Relaxed structures from a DFT study of Sn at the coincidence interface of Mo(110) with two sheets of graphene

They can include metastable forms and reference structures, such as a clean host or a free molecule. Learned potentials proposed many of the starting structures, and made any amorphous part.

A periodic cell (C88Mo95Sn), relaxed in r2SCAN+rVV10 with the first 60 atoms held:
184
Lattice="1.8149 10.2666 0 -9.9819 5.1333 0 1.5356 -0.8638 19.158" pbc="T T T"
C -5.473 10.73 13.515
C -4.086 11.024 13.556
C -4.894 8.398 13.664
C -3.52 8.694 13.7
C -5.863 9.403 13.68
C -3.122 10.023 13.72
C -6.438 11.729 13.681
C -6.036 13.057 13.738
C -4.665 13.352 13.743
C -3.699 12.345 13.768
C -5.284 7.086 13.942
C -6.088 4.4 14.004
C 2.191 6.304 14.019
C -2.564 7.698 13.98
C -7.204 9.109 14.049
C -6.99 14.052 14.034
C -4.173 2.376 14.132
C -4.732 4.732 14.127
C -8.411 5.111 14.133
C -7.046 5.419 14.098
C -4.325 6.07 14.054
C -2.96 6.374 14.087
C -6.639 6.76 14.107
C -1.772 10.313 14.091
C 1.794 4.966 14.169
C 1.209 7.289 14.19
C -7.604 7.77 14.231
C -1.184 7.99 14.183
C 1.611 8.627 14.218
C -0.783 9.33 14.216
C 0.599 0.989 14.321
C -1.795 1.696 14.327
C 0.995 2.318 14.279
C -3.769 3.719 14.279
C -2.386 4.034 14.284
C 0.403 4.657 14.289
C -1.989 5.363 14.285
C -0.193 6.996 14.263
C 0.618 9.624 14.3
C -1.373 11.651 14.26
C -0.797 0.695 14.408
C -1.396 3.029 14.396
C 0.005 3.324 14.389
C -0.593 5.658 14.356
Mo -6.158 7.075 16.447
Mo 1.085 1.962 16.542
Mo -7.962 4.524 16.469
Mo -5.227 4.489 16.457
Mo -2.489 4.467 16.54
Mo -3.43 7.044 16.461
Mo 2.043 7.047 16.482
Mo -0.707 7.073 16.534
Mo -7.042 9.609 16.457
Mo -4.327 9.641 16.536
Mo -1.64 9.649 16.503
Mo 1.114 9.608 16.546
Mo -5.235 12.199 16.531
Mo -2.529 12.222 16.48
Mo -1.604 1.899 16.568
Mo 0.206 4.518 16.552
Mo -3.155 2.797 1.739
Mo -0.421 2.791 1.736
Mo -9.506 5.361 1.731
Mo -6.788 5.369 1.724
Mo -4.073 5.369 1.728
Mo -1.332 5.361 1.741
Mo -7.689 7.925 1.724
Mo -4.974 7.93 1.72
Mo -2.247 7.921 1.737
Mo 0.48 7.929 1.739
Mo -8.597 10.496 1.733
Mo -5.888 10.496 1.72
Mo -3.16 10.492 1.736
Mo -0.438 10.495 1.731
Mo -6.784 13.066 1.715
Mo -4.07 13.062 1.733
Mo -4.977 4.079 3.943
Mo -2.256 4.086 3.946
Mo -8.598 6.641 3.949
Mo -6.787 9.201 3.94
Mo -4.071 9.211 3.937
Mo -7.705 11.778 3.949
Mo -4.99 11.781 3.942
Mo -1.34 1.513 3.954
Mo -7.711 4.08 3.95
Mo 0.472 4.078 3.95
Mo -5.892 6.647 3.958
Mo -3.153 6.64 3.96
Mo -0.445 6.649 3.954
Mo -1.337 9.212 3.957
Mo 1.375 9.213 3.954
Mo -2.244 11.776 3.953
Mo -0.464 2.762 6.137
Mo 1.383 5.387 6.122
Mo -5.894 10.478 6.14
Mo -3.162 10.495 6.128
Mo -4.075 13.066 6.128
Mo 0.475 0.226 6.205
Mo -3.161 2.814 6.162
Mo -6.786 5.356 6.153
Mo -4.071 5.37 6.172
Mo -1.327 5.358 6.221
Mo -7.732 7.929 6.205
Mo -4.981 7.913 6.162
Mo -2.266 7.932 6.162
Mo 0.449 7.938 6.203
Mo -0.432 10.489 6.199
Mo -6.81 13.073 6.181
Mo -7.7 4.011 8.338
Mo -5.002 4.098 8.307
Mo -8.585 6.565 8.331
Mo -0.468 6.74 8.341
Mo -6.755 9.215 8.329
Mo -4.064 9.178 8.288
Mo -1.363 9.293 8.344
Mo -4.973 11.738 8.277
Mo -7.71 11.764 8.347
Mo -2.282 11.815 8.303
Mo -1.364 1.525 8.378
Mo -2.33 4.075 8.361
Mo -5.903 6.644 8.353
Mo -3.162 6.636 8.374
Mo 1.38 9.216 8.411
Sn 0.448 4.076 8.463
C -5.089 2.797 10.45
C -4.082 10.434 10.414
C -4.485 9.1 10.518
C -2.678 10.728 10.47
C -6.477 11.116 10.534
C -5.081 11.437 10.494
C -4.68 12.77 10.455
C -4.689 4.13 10.58
C -5.691 5.131 10.574
C -5.292 6.47 10.639
C -3.883 6.759 10.645
C -3.485 8.097 10.557
C -5.885 8.798 10.644
C -1.699 9.717 10.64
C -2.278 12.061 10.558
C -7.045 13.467 10.587
C -5.666 13.779 10.601
C -2.707 2.113 10.697
C -7.085 4.84 10.684
C -2.098 8.388 10.702
C -0.327 10.035 10.679
C -7.455 12.116 10.66
C -1.733 1.112 10.8
C -3.299 4.431 10.777
C -6.28 7.46 10.772
C 0.626 9.01 10.757
C 1.986 9.353 10.761
C -6.879 9.78 10.761
C -2.316 3.445 10.936
C -2.905 5.769 10.868
C 0.222 7.68 10.945
C 0.575 0.408 11.008
C -8.044 5.844 10.971
C 1.186 6.668 10.989
C -1.141 7.382 10.976
C -0.388 1.417 11.114
C -7.641 7.169 11.08
C -1.545 6.062 11.15
C -8.203 9.496 11.231
C -0.977 3.735 11.342
C 0.807 5.368 11.322
C 0 2.728 11.393
C 1.389 3.032 11.361
C -0.582 5.071 11.404
Mo -6.169 3.214 18.647
Mo -7.054 5.777 18.637
Mo -4.339 5.789 18.634
Mo -5.229 8.353 18.638
Mo -6.148 10.931 18.649
Mo 0.207 0.647 18.704
Mo -3.452 3.212 18.678
Mo -0.704 3.215 18.718
Mo 2.043 3.224 18.669
Mo -1.614 5.782 18.695
Mo 1.13 5.793 18.672
Mo -2.519 8.335 18.669
Mo 0.201 8.345 18.683
Mo 2.918 8.355 18.663
Mo -3.437 10.901 18.655
Mo -0.731 10.904 18.681

A periodic cell (C88Mo95Sn), relaxed in r2SCAN+rVV10 with the first 60 atoms held:
184
Lattice="1.8149 10.2666 0 -9.9819 5.1333 0 1.5356 -0.8638 19.158" pbc="T T T"
C -5.473 10.73 13.515
C -4.086 11.024 13.556
C -4.894 8.398 13.664
C -3.52 8.694 13.7
C -5.863 9.403 13.68
C -3.122 10.023 13.72
C -6.438 11.729 13.681
C -6.036 13.057 13.738
C -4.665 13.352 13.743
C -3.699 12.345 13.768
C -5.284 7.086 13.942
C -6.088 4.4 14.004
C 2.191 6.304 14.019
C -2.564 7.698 13.98
C -7.204 9.109 14.049
C -6.99 14.052 14.034
C -4.173 2.376 14.132
C -4.732 4.732 14.127
C -8.411 5.111 14.133
C -7.046 5.419 14.098
C -4.325 6.07 14.054
C -2.96 6.374 14.087
C -6.639 6.76 14.107
C -1.772 10.313 14.091
C 1.794 4.966 14.169
C 1.209 7.289 14.19
C -7.604 7.77 14.231
C -1.184 7.99 14.183
C 1.611 8.627 14.218
C -0.783 9.33 14.216
C 0.599 0.989 14.321
C -1.795 1.696 14.327
C 0.995 2.318 14.279
C -3.769 3.719 14.279
C -2.386 4.034 14.284
C 0.403 4.657 14.289
C -1.989 5.363 14.285
C -0.193 6.996 14.263
C 0.618 9.624 14.3
C -1.373 11.651 14.26
C -0.797 0.695 14.408
C -1.396 3.029 14.396
C 0.005 3.324 14.389
C -0.593 5.658 14.356
Mo -6.158 7.075 16.447
Mo 1.085 1.962 16.542
Mo -7.962 4.524 16.469
Mo -5.227 4.489 16.457
Mo -2.489 4.467 16.54
Mo -3.43 7.044 16.461
Mo 2.043 7.047 16.482
Mo -0.707 7.073 16.534
Mo -7.042 9.609 16.457
Mo -4.327 9.641 16.536
Mo -1.64 9.649 16.503
Mo 1.114 9.608 16.546
Mo -5.235 12.199 16.531
Mo -2.529 12.222 16.48
Mo -1.604 1.899 16.568
Mo 0.206 4.518 16.552
Mo -3.166 2.806 1.737
Mo -0.427 2.799 1.732
Mo -9.504 5.364 1.728
Mo -6.794 5.372 1.726
Mo -4.07 5.372 1.729
Mo -1.338 5.365 1.738
Mo -7.694 7.933 1.726
Mo -4.982 7.939 1.721
Mo -2.246 7.931 1.737
Mo 0.472 7.936 1.726
Mo -8.596 10.501 1.733
Mo -5.884 10.504 1.712
Mo -3.16 10.497 1.737
Mo -0.434 10.505 1.74
Mo -6.791 13.073 1.726
Mo -4.071 13.072 1.73
Mo -1.354 1.53 3.946
Mo -7.697 4.088 3.943
Mo -5.881 6.644 3.94
Mo -8.614 6.657 3.943
Mo -3.163 6.655 3.944
Mo -6.798 9.216 3.942
Mo -4.079 9.219 3.939
Mo -7.707 11.794 3.946
Mo -4.991 11.789 3.941
Mo -2.255 11.789 3.949
Mo -4.984 4.093 3.96
Mo -2.246 4.086 3.964
Mo 0.457 4.097 3.951
Mo -0.435 6.66 3.961
Mo -1.338 9.218 3.958
Mo 1.375 9.225 3.952
Mo 0.44 0.21 6.133
Mo -7.682 7.957 6.108
Mo -5.914 10.504 6.147
Mo -3.167 10.51 6.125
Mo -4.073 13.075 6.138
Mo -3.164 2.825 6.175
Mo -0.426 2.808 6.218
Mo -6.816 5.384 6.191
Mo -4.061 5.372 6.176
Mo -1.369 5.39 6.186
Mo 1.342 5.381 6.178
Mo -4.979 7.917 6.151
Mo -2.257 7.935 6.159
Mo 0.453 7.935 6.213
Mo -0.447 10.518 6.173
Mo -6.802 13.079 6.181
Mo -4.996 4.089 8.34
Mo 0.431 4.183 8.291
Mo -5.853 6.642 8.345
Mo -3.149 6.622 8.348
Mo -6.822 9.208 8.328
Mo -4.091 9.184 8.279
Mo -1.381 9.265 8.316
Mo -4.987 11.716 8.278
Mo -2.302 11.813 8.307
Mo -1.451 1.529 8.374
Mo -7.681 4.01 8.363
Mo -2.26 4.073 8.393
Sn -8.645 6.67 8.435
Mo -0.409 6.745 8.393
Mo 1.381 9.277 8.385
Mo -7.7 11.797 8.355
C -4.02 10.389 10.401
C -5.027 2.751 10.479
C -3.425 8.05 10.491
C -4.426 9.052 10.498
C -2.615 10.684 10.468
C -6.405 11.071 10.465
C -5.015 11.396 10.496
C -4.617 12.73 10.494
C -4.636 4.085 10.62
C -3.83 6.713 10.603
C -2.032 8.348 10.591
C -5.823 8.735 10.608
C -1.628 9.676 10.602
C -2.214 12.011 10.577
C -7.371 12.083 10.602
C -2.641 2.055 10.74
C -3.236 4.38 10.739
C -5.63 5.082 10.729
C -5.233 6.42 10.712
C -6.813 9.724 10.655
C -0.251 9.994 10.698
C -6.962 13.433 10.679
C -5.591 13.742 10.7
C -2.842 5.721 10.775
C 1.25 6.612 10.751
C -1.066 7.333 10.798
C -6.22 7.406 10.848
C 0.297 7.639 10.776
C 0.712 8.98 10.769
C -1.658 1.062 10.876
C -2.257 3.391 10.927
C -7.009 4.79 10.925
C 2.07 9.309 10.914
C -1.474 6.015 10.985
C -8.155 9.425 11.04
C 0.858 5.297 11.059
C -0.512 5.017 11.217
C 0.649 0.337 11.273
C -0.321 1.348 11.274
C -0.908 3.684 11.268
C -7.953 5.774 11.277
C -7.555 7.111 11.262
C 0.066 2.681 11.423
C 1.454 2.982 11.355
Mo -6.169 3.217 18.643
Mo -7.055 5.78 18.637
Mo -4.338 5.793 18.634
Mo -5.229 8.357 18.637
Mo -6.148 10.933 18.643
Mo 0.205 0.65 18.706
Mo -3.455 3.214 18.676
Mo -0.705 3.219 18.716
Mo 2.041 3.227 18.669
Mo -1.618 5.784 18.696
Mo 1.129 5.796 18.676
Mo -2.516 8.338 18.664
Mo 0.196 8.35 18.675
Mo 2.916 8.357 18.669
Mo -3.441 10.906 18.662
Mo -0.728 10.907 18.686

A periodic cell (C88Mo95Sn), relaxed in r2SCAN+rVV10 with the first 60 atoms held:
184
Lattice="1.8149 10.2666 0 -9.9819 5.1333 0 1.5356 -0.8638 19.158" pbc="T T T"
C -5.473 10.73 13.515
C -4.086 11.024 13.556
C -4.894 8.398 13.664
C -3.52 8.694 13.7
C -5.863 9.403 13.68
C -3.122 10.023 13.72
C -6.438 11.729 13.681
C -6.036 13.057 13.738
C -4.665 13.352 13.743
C -3.699 12.345 13.768
C -5.284 7.086 13.942
C -6.088 4.4 14.004
C 2.191 6.304 14.019
C -2.564 7.698 13.98
C -7.204 9.109 14.049
C -6.99 14.052 14.034
C -4.173 2.376 14.132
C -4.732 4.732 14.127
C -8.411 5.111 14.133
C -7.046 5.419 14.098
C -4.325 6.07 14.054
C -2.96 6.374 14.087
C -6.639 6.76 14.107
C -1.772 10.313 14.091
C 1.794 4.966 14.169
C 1.209 7.289 14.19
C -7.604 7.77 14.231
C -1.184 7.99 14.183
C 1.611 8.627 14.218
C -0.783 9.33 14.216
C 0.599 0.989 14.321
C -1.795 1.696 14.327
C 0.995 2.318 14.279
C -3.769 3.719 14.279
C -2.386 4.034 14.284
C 0.403 4.657 14.289
C -1.989 5.363 14.285
C -0.193 6.996 14.263
C 0.618 9.624 14.3
C -1.373 11.651 14.26
C -0.797 0.695 14.408
C -1.396 3.029 14.396
C 0.005 3.324 14.389
C -0.593 5.658 14.356
Mo -6.158 7.075 16.447
Mo 1.085 1.962 16.542
Mo -7.962 4.524 16.469
Mo -5.227 4.489 16.457
Mo -2.489 4.467 16.54
Mo -3.43 7.044 16.461
Mo 2.043 7.047 16.482
Mo -0.707 7.073 16.534
Mo -7.042 9.609 16.457
Mo -4.327 9.641 16.536
Mo -1.64 9.649 16.503
Mo 1.114 9.608 16.546
Mo -5.235 12.199 16.531
Mo -2.529 12.222 16.48
Mo -1.604 1.899 16.568
Mo 0.206 4.518 16.552
Mo -3.153 2.796 1.73
Mo -0.417 2.796 1.735
Mo -9.493 5.362 1.717
Mo -6.783 5.367 1.724
Mo -4.058 5.368 1.726
Mo -1.321 5.362 1.74
Mo -7.677 7.929 1.72
Mo -4.971 7.936 1.72
Mo -2.236 7.926 1.739
Mo 0.484 7.934 1.735
Mo -8.586 10.497 1.727
Mo -5.872 10.496 1.716
Mo -3.153 10.491 1.733
Mo -0.425 10.497 1.743
Mo -6.782 13.066 1.722
Mo -4.064 13.066 1.733
Mo -7.7 4.088 3.949
Mo -4.957 4.082 3.944
Mo -2.236 4.084 3.947
Mo 0.494 4.074 3.948
Mo -5.871 6.646 3.938
Mo -0.42 6.649 3.947
Mo -3.152 6.657 3.94
Mo -7.68 11.775 3.937
Mo -4.968 11.782 3.936
Mo -1.327 1.511 3.954
Mo -8.601 6.646 3.953
Mo -6.788 9.217 3.953
Mo -4.052 9.211 3.951
Mo -1.34 9.218 3.95
Mo 1.385 9.217 3.951
Mo -2.232 11.783 3.954
Mo -1.363 5.338 6.123
Mo -6.783 5.368 6.142
Mo 0.495 7.97 6.128
Mo -5.877 10.483 6.15
Mo -3.151 10.503 6.138
Mo -6.782 13.059 6.15
Mo -4.058 13.067 6.123
Mo 0.48 0.249 6.212
Mo -3.125 2.801 6.176
Mo -0.411 2.792 6.196
Mo -4.057 5.382 6.157
Mo 1.358 5.368 6.195
Mo -7.677 7.914 6.161
Mo -4.976 7.931 6.159
Mo -2.221 7.924 6.2
Mo -0.43 10.505 6.205
Mo 0.512 4.013 8.283
Mo -7.668 4.058 8.307
Mo -4.963 4.114 8.293
Mo -5.899 6.673 8.313
Mo -6.804 9.232 8.345
Mo -4.058 9.205 8.321
Mo -7.62 11.795 8.332
Mo -4.946 11.755 8.279
Mo -2.256 11.857 8.309
Mo -1.346 1.52 8.411
Mo -2.234 4.089 8.373
Mo -8.611 6.587 8.377
Sn -0.422 6.646 8.436
Mo -3.211 6.654 8.353
Mo 1.387 9.19 8.371
Mo -1.363 9.307 8.37
C -5.171 2.897 10.431
C -4.163 10.534 10.442
C -4.763 12.869 10.444
C -4.769 4.233 10.541
C -5.77 5.233 10.485
C -2.763 10.822 10.528
C -5.165 11.539 10.509
C -2.797 2.211 10.602
C -7.17 4.936 10.552
C -5.368 6.57 10.582
C -5.965 8.905 10.617
C -4.559 9.197 10.551
C -6.564 11.23 10.585
C -2.366 12.155 10.56
C -7.144 13.56 10.591
C -5.756 13.874 10.554
C -1.837 1.197 10.736
C -3.378 4.545 10.699
C -3.965 6.863 10.697
C -6.363 7.564 10.661
C -3.564 8.2 10.686
C -7.555 12.218 10.738
C 0.474 0.508 10.804
C -2.396 3.553 10.798
C -8.142 5.948 10.761
C 1.876 9.435 10.754
C -1.796 9.811 10.77
C -6.956 9.89 10.752
C -0.433 10.122 10.81
C -0.481 1.528 10.898
C -2.984 5.879 10.899
C -7.741 7.272 10.87
C -2.194 8.492 10.944
C 0.523 9.109 10.961
C 1.285 3.138 11.147
C 1.679 4.469 11.125
C -0.088 2.842 11.172
C -1.057 3.85 11.175
C 1.104 6.799 11.194
C -1.647 6.176 11.296
C -1.248 7.509 11.294
C 0.135 7.808 11.273
C -0.671 5.172 11.393
C 0.718 5.472 11.351
Mo -6.162 3.215 18.639
Mo -7.052 5.778 18.639
Mo -4.333 5.792 18.634
Mo -5.226 8.353 18.636
Mo -6.143 10.931 18.649
Mo 0.211 0.649 18.698
Mo -3.451 3.211 18.673
Mo -0.7 3.217 18.715
Mo 2.048 3.225 18.668
Mo -1.612 5.782 18.696
Mo 1.133 5.794 18.671
Mo -2.512 8.337 18.665
Mo 0.204 8.347 18.678
Mo 2.921 8.357 18.669
Mo -3.437 10.901 18.661
Mo -0.723 10.904 18.688

A periodic cell (C88Mo95Sn), relaxed in r2SCAN+rVV10 with the first 60 atoms held:
184
Lattice="1.8149 10.2666 0 -9.9819 5.1333 0 1.5356 -0.8638 19.158" pbc="T T T"
C -5.473 10.73 13.515
C -4.086 11.024 13.556
C -4.894 8.398 13.664
C -3.52 8.694 13.7
C -5.863 9.403 13.68
C -3.122 10.023 13.72
C -6.438 11.729 13.681
C -6.036 13.057 13.738
C -4.665 13.352 13.743
C -3.699 12.345 13.768
C -5.284 7.086 13.942
C -6.088 4.4 14.004
C 2.191 6.304 14.019
C -2.564 7.698 13.98
C -7.204 9.109 14.049
C -6.99 14.052 14.034
C -4.173 2.376 14.132
C -4.732 4.732 14.127
C -8.411 5.111 14.133
C -7.046 5.419 14.098
C -4.325 6.07 14.054
C -2.96 6.374 14.087
C -6.639 6.76 14.107
C -1.772 10.313 14.091
C 1.794 4.966 14.169
C 1.209 7.289 14.19
C -7.604 7.77 14.231
C -1.184 7.99 14.183
C 1.611 8.627 14.218
C -0.783 9.33 14.216
C 0.599 0.989 14.321
C -1.795 1.696 14.327
C 0.995 2.318 14.279
C -3.769 3.719 14.279
C -2.386 4.034 14.284
C 0.403 4.657 14.289
C -1.989 5.363 14.285
C -0.193 6.996 14.263
C 0.618 9.624 14.3
C -1.373 11.651 14.26
C -0.797 0.695 14.408
C -1.396 3.029 14.396
C 0.005 3.324 14.389
C -0.593 5.658 14.356
Mo -6.158 7.075 16.447
Mo 1.085 1.962 16.542
Mo -7.962 4.524 16.469
Mo -5.227 4.489 16.457
Mo -2.489 4.467 16.54
Mo -3.43 7.044 16.461
Mo 2.043 7.047 16.482
Mo -0.707 7.073 16.534
Mo -7.042 9.609 16.457
Mo -4.327 9.641 16.536
Mo -1.64 9.649 16.503
Mo 1.114 9.608 16.546
Mo -5.235 12.199 16.531
Mo -2.529 12.222 16.48
Mo -1.604 1.899 16.568
Mo 0.206 4.518 16.552
Mo -3.165 2.8 1.734
Mo -0.43 2.796 1.728
Mo -9.515 5.363 1.72
Mo -6.8 5.369 1.718
Mo -4.075 5.376 1.713
Mo -1.335 5.362 1.732
Mo -7.701 7.928 1.706
Mo -4.988 7.941 1.716
Mo -2.243 7.926 1.727
Mo 0.468 7.936 1.723
Mo -8.601 10.502 1.722
Mo -5.891 10.5 1.71
Mo -3.162 10.494 1.726
Mo -0.436 10.499 1.73
Mo -6.795 13.07 1.713
Mo -4.077 13.068 1.724
Mo -1.35 1.52 3.948
Mo -7.727 4.098 3.933
Mo -4.984 4.086 3.926
Mo -2.262 4.08 3.944
Mo -3.171 6.643 3.928
Mo -8.618 6.657 3.95
Mo -5.902 6.653 3.928
Mo -6.815 9.221 3.927
Mo -4.071 9.213 3.912
Mo -7.725 11.795 3.93
Mo -4.993 11.79 3.909
Mo -2.246 11.777 3.931
Mo 0.465 4.081 3.951
Mo -0.443 6.643 3.952
Mo -1.352 9.217 3.953
Mo 1.371 9.218 3.953
Mo -4.087 5.365 6.145
Mo -4.998 7.927 6.112
Mo -2.27 7.925 6.127
Mo -5.929 10.468 6.053
Mo -3.175 10.518 6.135
Mo -4.044 13.11 6.053
Mo 0.437 0.256 6.184
Mo -3.152 2.8 6.168
Mo -0.462 2.802 6.199
Mo -6.832 5.369 6.154
Mo -1.363 5.354 6.16
Mo 1.339 5.371 6.185
Mo -7.743 7.932 6.177
Mo 0.444 7.942 6.178
Mo -0.425 10.505 6.174
Mo -6.812 13.079 6.17
Sn -5.023 11.817 8.247
Mo -5.024 4.068 8.294
Mo -7.75 4.186 8.306
Mo -3.201 6.591 8.283
Mo -5.91 6.669 8.28
Mo -0.518 6.663 8.314
Mo -6.766 9.24 8.295
Mo -4.079 9.186 8.282
Mo -1.398 9.205 8.314
Mo -7.796 11.792 8.336
Mo -2.231 11.756 8.32
Mo -1.365 1.472 8.379
Mo -2.276 4.039 8.376
Mo 0.481 4.131 8.376
Mo -8.598 6.729 8.364
Mo 1.327 9.181 8.389
C -5.569 8.263 10.438
C -4.981 5.921 10.49
C -3.587 6.236 10.533
C -5.972 6.916 10.534
C -3.188 7.562 10.476
C -1.791 7.858 10.467
C -4.18 8.573 10.505
C -2.395 10.198 10.512
C -4.398 3.591 10.649
C -5.383 4.58 10.627
C -2.597 5.227 10.603
C -0.812 6.849 10.636
C -1.401 9.197 10.572
C -6.541 9.269 10.605
C -3.792 9.9 10.596
C -1.994 11.535 10.641
C -2.998 3.893 10.676
C -1.217 5.523 10.721
C 1.524 6.155 10.726
C -7.35 6.609 10.73
C 0.558 7.167 10.67
C -7.918 8.941 10.666
C -0.019 9.508 10.712
C -2.993 12.52 10.714
C -2.419 1.566 10.807
C -6.765 4.276 10.811
C 1.105 4.82 10.776
C 0.955 8.507 10.799
C -6.127 10.586 10.821
C -7.093 11.599 10.835
C -2.021 2.901 10.898
C -0.255 4.514 10.896
C -7.737 5.279 10.929
C -8.322 7.606 10.852
C 0.368 10.837 10.938
C -4.764 10.888 10.867
C -4.362 12.213 10.934
C 2.309 8.799 11.024
C -6.702 12.923 11.004
C -5.332 13.215 10.99
C -0.659 3.195 11.104
C 0.885 -0.14 11.16
C -0.087 0.859 11.194
C 0.308 2.193 11.157
Mo -6.171 3.216 18.641
Mo -7.058 5.78 18.637
Mo -4.341 5.791 18.622
Mo -5.233 8.354 18.632
Mo -6.152 10.931 18.645
Mo 0.203 0.648 18.701
Mo -3.454 3.213 18.67
Mo -0.705 3.218 18.71
Mo 2.038 3.227 18.661
Mo -1.619 5.785 18.695
Mo 1.128 5.796 18.668
Mo -2.522 8.338 18.661
Mo 0.195 8.348 18.674
Mo 2.916 8.356 18.666
Mo -3.443 10.904 18.655
Mo -0.731 10.905 18.679

A slab (C88Mo95Sn), relaxed in r2SCAN+rVV10 with the first 60 atoms held:
184
Lattice="1.8149 10.2666 0 -9.9819 5.1333 0 0 0 30.06" pbc="T T F"
C -5.473 10.73 9.573
C -4.086 11.024 9.614
C -4.894 8.398 9.722
C -5.863 9.403 9.737
C -6.438 11.729 9.739
C -3.52 8.694 9.757
C -3.122 10.023 9.778
C -3.699 12.345 9.825
C -6.036 13.057 9.795
C -4.665 13.352 9.801
C -5.284 7.086 10
C -2.564 7.698 10.038
C -6.088 4.4 10.061
C -4.325 6.07 10.112
C -2.96 6.374 10.145
C -7.204 9.109 10.107
C -1.772 10.313 10.148
C -7.791 11.437 10.077
C -6.99 14.052 10.092
C -4.173 2.376 10.19
C -4.732 4.732 10.185
C -8.411 5.111 10.191
C -7.046 5.419 10.156
C -6.639 6.76 10.165
C 1.209 7.289 10.248
C -1.184 7.99 10.241
C -8.188 10.099 10.226
C -3.769 3.719 10.337
C -2.386 4.034 10.342
C 0.403 4.657 10.347
C -1.989 5.363 10.343
C -0.193 6.996 10.321
C -8.987 7.451 10.337
C -7.604 7.77 10.289
C -0.783 9.33 10.274
C -1.373 11.651 10.318
C -8.371 13.76 10.276
C -1.795 1.696 10.385
C 0.005 3.324 10.447
C -0.593 5.658 10.414
C -9.383 6.122 10.379
C 0.618 9.624 10.358
C -0.797 0.695 10.466
C -1.396 3.029 10.454
Mo -7.962 4.524 12.526
Mo -5.227 4.489 12.514
Mo -3.43 7.044 12.519
Mo -6.158 7.075 12.505
Mo -7.042 9.609 12.515
Mo -7.939 12.18 12.54
Mo -2.529 12.222 12.537
Mo -1.604 1.899 12.626
Mo -2.489 4.467 12.597
Mo 0.206 4.518 12.61
Mo -8.897 7.095 12.6
Mo -0.707 7.073 12.592
Mo -4.327 9.641 12.594
Mo -1.64 9.649 12.56
Mo 1.114 9.608 12.603
Mo -5.235 12.199 12.588
C -3.936 9.168 6.53
C -4.916 10.175 6.48
C -4.512 11.506 6.5
C -4.337 7.842 6.636
C -2.562 9.477 6.584
C -6.291 9.868 6.557
C -2.16 10.806 6.641
C -7.27 10.874 6.6
C -3.139 11.812 6.605
C -6.867 12.204 6.58
C -5.492 12.512 6.555
C -4.556 2.869 6.747
C -6.907 3.57 6.681
C -3.36 6.839 6.748
C -1.987 7.143 6.747
C -5.71 7.537 6.708
C 0.766 7.77 6.721
C -6.69 8.543 6.693
C -1.585 8.471 6.676
C -0.213 8.777 6.731
C -8.638 10.569 6.749
C -7.843 13.209 6.686
C -5.534 3.875 6.753
C -7.884 4.574 6.785
C -5.134 5.203 6.819
C -3.761 5.512 6.845
C -1.009 6.138 6.836
C -6.11 6.211 6.808
C 0.364 6.442 6.767
C -8.058 8.238 6.849
C 0.188 10.104 6.806
C -0.793 11.11 6.8
C -7.442 14.536 6.782
C -0.254 0.141 6.876
C -2.207 2.169 6.918
C -3.187 3.175 6.888
C -2.785 4.505 6.923
C -1.41 4.811 6.936
C -7.483 5.902 6.858
C -8.459 6.909 6.921
C -9.038 9.244 6.873
C 0.148 1.469 6.96
C -0.833 2.475 6.99
C -0.429 3.806 6.971
Mo -6.165 3.212 14.706
Mo -3.446 3.213 14.738
Mo -7.05 5.778 14.701
Mo -4.335 5.789 14.698
Mo -2.514 8.336 14.73
Mo 0.205 8.345 14.74
Mo -7.936 8.355 14.732
Mo -5.222 8.353 14.7
Mo -8.847 10.925 14.73
Mo -6.145 10.928 14.717
Mo -3.434 10.904 14.725
Mo -0.723 10.903 14.748
Mo -7.059 13.488 14.733
Mo -0.7 3.217 14.779
Mo -9.772 5.779 14.77
Mo -1.609 5.783 14.764
Mo -4.334 9.629 16.949
Mo -1.616 1.933 16.972
Mo -7.956 4.493 16.957
Mo -5.244 4.503 16.952
Mo -2.528 4.5 16.958
Mo 0.218 4.493 16.973
Mo -8.861 7.061 16.967
Mo -6.147 7.065 16.954
Mo -3.431 7.072 16.952
Mo -0.699 7.058 16.961
Mo -7.046 9.633 16.952
Mo -1.609 9.627 16.966
Mo 1.11 9.634 16.975
Mo -7.962 12.203 16.968
Mo -5.237 12.202 16.95
Mo -2.527 12.2 16.961
Mo -6.155 3.219 19.19
Mo -3.422 3.215 19.191
Mo -0.706 3.216 19.188
Mo -9.775 5.781 19.185
Mo -7.053 5.779 19.188
Mo -4.333 5.781 19.179
Mo -1.605 5.788 19.181
Mo -7.962 8.34 19.2
Mo -5.241 8.344 19.187
Mo -2.516 8.351 19.186
Mo 0.21 8.356 19.203
Mo -8.865 10.914 19.194
Mo -6.149 10.908 19.182
Mo -3.428 10.916 19.179
Mo -0.706 10.92 19.194
Mo -7.048 13.481 19.188
Mo -1.593 1.922 21.439
Mo -7.978 4.51 21.44
Mo -5.232 4.492 21.402
Mo -2.523 4.514 21.41
Mo 0.193 4.508 21.421
Mo -6.136 7.05 21.42
Mo -8.864 7.07 21.414
Mo -3.416 7.063 21.415
Mo -0.693 7.079 21.43
Mo -7.063 9.616 21.428
Mo -4.34 9.631 21.414
Mo -1.621 9.648 21.421
Mo 1.109 9.627 21.415
Mo -7.949 12.189 21.423
Mo -5.235 12.182 21.41
Mo -2.527 12.207 21.403
Mo -0.76 3.293 23.529
Mo -6.967 5.737 23.529
Mo -5.234 8.33 23.541
Mo -2.524 8.367 23.541
Mo -8.867 10.914 23.54
Mo -0.792 10.96 23.527
Mo -6.995 13.404 23.531
Mo -6.115 3.189 23.558
Mo -3.459 3.243 23.555
Mo -4.305 5.788 23.561
Mo -1.584 5.826 23.564
Mo -7.996 8.314 23.558
Mo 0.24 8.382 23.559
Mo -6.171 10.871 23.564
Mo -3.452 10.909 23.56
Sn -9.778 5.782 24.058
